First-principles data

Task: estimate the HSE06+D3(BJ)-ATM result for Hg2Nb2O7 pyrochlore (ε_biax = +1% in the (001) plane) (remark: doubtful: it includes the strain energy of another functional's geometry).
Answer: strain energy per atom 4.706 meV/atom

Task: estimate the rev-vdW-DF2 result for Nb3Co3SnGeSi2 (space group Pm, monoclinic) (ε_[100] = -1%, uniaxial).
Answer: mean density of states in a window of roughly ±0.2 eV centred on EF 0.816 states/eV per atom

Task: estimate the SevenNet-l3i5 (machine-learned potential) result for MgZn4Te5 (space group R3m, rhombohedral).
Answer: average volume per atom 30.5 A^3/atom

Q: What does GGA-PBEsol give for a sheet of WMoTe4?
A: The electron work function is 4.45 eV.

Q: What does GGA-PBEsol give for SnSi2GeSe8 (space group P2, monoclinic)?
A: The average volume per atom is 29.8 A^3/atom.

Task: estimate the PET-OMat-S (machine-learned potential) result for IrCo2 (space group P3m1, trigonal) (ε_biax = -1% in the (0001) plane).
Answer: average volume per atom 12.2 A^3/atom

Task: estimate the WC result for a sheet of ZrS2 (+1.5% biaxial strain in its plane).
Answer: ionization potential 6.90 eV

Task: estimate the DFT-LDA result for SrHfO3 (strontium hafnium oxide) (space group R3m, rhombohedral) (remark: doubtful).
Answer: harmonic average of the effective mass of holes over crystal directions 1.232 m0